1. BaCd (Pm3̄m, #221), r2SCAN-optimized geometry: LAK + Boltzmann transport with a constant relaxation time (remark: the same calculation in r2SCAN missed its lab check on Hall coefficients for a constant mean free path) initial slope dρ_H/dB of the ordinary Hall resistivity at 295 K (negative if electron-like) -0.103 ×10⁻¹⁰ m³/C
2. gas-phase reaction SeCl(OH) → SeCl + OH: a collision-limit estimate on CCSD(T)//PBE0-D3(BJ) (remark: not checked against measurements) log10 of the upper limit to the high-pressure-limit rate constant (s⁻¹) at 200 °C -12.6, log10 of the upper limit to the high-pressure-limit rate constant (s⁻¹) at 300 °C -7.5, log10 of the upper limit to the high-pressure-limit rate constant (s⁻¹) at 400 °C -3.9
3. reaction Mo(acac)* → Mo(CH3C(O)CHC(CH2)O)* + H* on Mo(111), acac: acetylacetonate: harmonic transition-state theory on RPBE//rev-vdW-DF2 log10 of the rate constant of the forward reaction in s⁻¹ at 200 °C 7.9, log10 of the rate constant of the forward reaction in s⁻¹ at 300 °C 8.7, log10 of the rate constant of the forward reaction in s⁻¹ at 400 °C 9.3, log10 of the site-normalized backward rate constant in s⁻¹ at unit coverages, 300 °C 4.7
4. amorphous In-Zn mixed oxide with a molar In-to-Zn ratio of 1:2, Zn atom (neighbours O at 2.04, 2.07, 2.23, 2.29 and 2.39 Å; H at 1.71 Å; nearest metal Zn at 2.74 Å; 1.71 Å from the defect) at an O vacancy holding two H (charge 0; as two H on metals; the missing O was bonded to 2 In and 2 Zn; nearest metals Zn at 1.9 Å, In at 2.1 Å, In at 2.2 Å, Zn at 3.0 Å and Zn at 3.3 Å): r2SCAN ΔSCF (remark: not checked against measurements; a learned potential made the glass) Zn 2p binding energy relative to the average for zinc in the defect-free film -0.22 eV
5. h-BN, Ag_{B} defect: r2SCAN+rVV10 (remark: this charge state isn't settled) r_min(Ag–N), charge state q = +1 1.99 Å, displacement of Ag from the lattice site in charge state +1 1.34 Å, r_min(Ag–N), charge state q = 0 2.12 Å, displacement of Ag from the lattice site in charge state 0 1.29 Å
6. alpha-Al₂O₃, Ni_{Al} defect, lowest-energy configuration for each charge state: HSE06 (remark: not checked against measurements) (+/0) CTL above the VBM 1.49 eV, pressure coefficient of the (+1/0) charge transition level with respect to the valence band edge 10 meV/GPa, pressure coefficient of the (+1/0) transition level relative to the conduction band, as depth below the CBM 42 meV/GPa
7. Sb-doped antipolar orthorhombic Pbca Hf₀.₅Zr₀.₅O₂ with 18.8% Sb on the cation sites and 4.69% charge-compensating O vacancies on the O sites, zero pressure, one Hf₁₃Zr₁₃Sb₆O₆₁ SQS: HSE06 on r2SCAN+rVV10 geometries (remark: not checked against measurements; the antipolar phase is strongly distorted) energy referenced to the polar Pca21 structure 24.1 meV per formula unit
8. RuF₄* on Ru(0001): optB88-vdW//rev-vdW-DF2 (remark: the same calculation in rev-vdW-DF2 missed its lab check on binding energies; some starts fell apart, so it may be short-lived) adsorption free energy in the harmonic approximation at 200 °C and 10 Pa -2.76 eV, adsorption free energy in the harmonic approximation at 300 °C and 10 Pa -2.47 eV, adsorption free energy in the harmonic approximation at 400 °C and 10 Pa -2.19 eV
9. reaction TiBr4* + SiH3* → TiBr3* + SiH3Br* on Si-terminated C49-TiSi2(021) (axes a < c < b): harmonic transition-state theory on optB88-vdW//rev-vdW-DF2 (remark: the same calculation in rev-vdW-DF2 missed its lab check on barriers; the barrier may be too low, as DFT didn't follow the whole path; a lower minimum lies just before the saddle; DFT didn't follow the whole path) log10 of the forward reaction rate per site in s⁻¹ at unit coverages and 200 °C 3.4, log10 of the forward reaction rate per site in s⁻¹ at unit coverages and 300 °C 4.9, log10 of the forward reaction rate per site in s⁻¹ at unit coverages and 400 °C 6.0
10. intermediate in the aqueous cleavage of the Zr-N bond of ZrF3-NHZr(OH)3 (a cluster model of the oxidised surface of a nitride of Zr) by F⁻, 3 further explicit waters, etchant at 1 mol/L, a path on which the metal first binds the new group; at this point: with the bond whole and a new group other than water on the metal: B3LYP-D4/C-PCM interatomic distance r(Zr-N) for the bond to the departing group 2.297 Å, length of the new Zr-O bond 2.086 Å, angle between the newly bound group and the leaving group at the reaction center 89 °
11. AlAs (F4̄3m, #216), substitutional Ge on the As sublattice at an anti-phase boundary on (110), after a lateral shift from the ideal structure, charge state -1: r²SCAN (remark: not checked against measurements; the reference site may not be converged) segregation energy at the site closest to the fault plane (negative = bound) -0.511 eV
12. polar orthorhombic (space group No. 29) Hf₀.₅Zr₀.₅O₂ with La on 6.25% of cation sites, compensating V_O on 1.56% and uncompensated V_O on 3.12% of O sites, zero pressure, one Hf₁₅Zr₁₅La₂O₆₁ SQS: r2SCAN+rVV10 average Bader charge of La 2.04 e, average Bader charge of Hf 2.70 e, average Bader charge of Zr 2.56 e, average Bader charge of O -1.36 e
13. H⁺ fragment ion production via e⁻ + GaH(NH₂)₂ → Ga(NH₂)₂ + H⁺ + 2e⁻ in the gas phase: PBE0-D3(BJ)//ωB97X-D3(BJ) (remark: not checked against measurements) thermochemical onset at 0 K 17.04 eV
14. ZnInGaO₄ (R3m, #160), Gd_{Ga} defect: r²SCAN (remark: this charge state isn't settled) r_min(Gd–O), charge state q = +1 2.12 Å, displacement of Gd from the lattice site in charge state +1 0.02 Å
15. O vacancy in amorphous In–Ga–Zn–O with a cation ratio In:Ga:Zn of 2:1:1, sample #4, 171 atoms: HSE06 (relaxed in HSE06) (remark: a learned potential made the glass; not checked against measurements; the RPA puts such levels lower in energy; corrected for the glass's own relaxation) (+2/0) charge transition level below the conduction band minimum, between the most stable site of each charge state -0.32 eV
16. V-substituted 2H-MoSe₂ (P63/mmc, 3.12% of Mo replaced, N_V = 5.0×10²⁰ cm⁻³), ordered uncharged dopants in a bulk layered crystal, r2SCAN+rVV10-optimized lattice of the undoped material, spin-orbit effects ignored: LAK on r2SCAN+rVV10 geometries (remark: the same calculation in HSE06 missed its lab check) optical hole mass with EF shifted rigidly in the undoped host bands to give the same hole count 0.987 m_e, unscreened plasma energy of the undoped host in the rigid-band approximation at the same hole concentration 0.840 eV